First-principles data

TaW₃S₇Te (P3m1, No. 156) by rVV10 → N(E) within ~0.4 eV of E_F 0.231 states/eV per atom